{"formula": "LiNbNCl", "sg": "P-6m2, hexagonal", "case": "(0001)-plane biaxial strain: +2.4%, cell clamped out of plane", "xc": "r2SCAN+D3(BJ)", "average DOS within approximately ±0.2 eV of the Fermi level [states/eV per atom]": 0.512, "E(ε) − E(0) [meV per atom]": 16.65, "direction-averaged in-plane stress σip (positive for tension) [GPa]": 8.205}
{"formula": "GeSb2Se4", "sg": "R-3m, rhombohedral", "case": "(0001) biaxial strain, ε = +0.75%", "xc": "PBE", "remark": "doubtful", "average DOS within approximately ±0.2 eV of the Fermi level [states/eV per atom]": 0.330}
{"formula": "MgHf2Nb", "sg": "Pmm2, orthorhombic", "xc": "r2SCAN", "average DOS within approximately ±0.2 eV of the Fermi level [states/eV per atom]": 0.914, "Fermi-surface average of vF [10⁵ m/s]": 2.228}
{"formula": "ZrPtAs2Cl2", "sg": "P2/m, monoclinic", "xc": "PBE", "remark": "doubtful", "average DOS within approximately ±0.2 eV of the Fermi level [states/eV per atom]": 0.349}
{"formula": "YNbInC", "sg": "P6_3mc, hexagonal", "xc": "PBE", "average DOS within approximately ±0.2 eV of the Fermi level [states/eV per atom]": 0.417}
{"formula": "Ni2In3", "sg": "P-3m1", "case": "at 3 GPa", "xc": "LDA", "average DOS within approximately ±0.2 eV of the Fermi level [states/eV per atom]": 0.311}
{"formula": "Au4AgIn2Sn", "sg": "Pmm2, orthorhombic", "xc": "rSCAN", "average DOS within approximately ±0.2 eV of the Fermi level [states/eV per atom]": 0.322}
{"formula": "C15b Laves phase MgCu4Sn", "case": "ε_[110] = -2%, uniaxial", "xc": "r2SCAN", "average DOS within approximately ±0.2 eV of the Fermi level [states/eV per atom]": 0.144, "E(ε) − E(0) [meV per atom]": 3.382, "σ (uniaxial, tension positive) [GPa]": -3.630}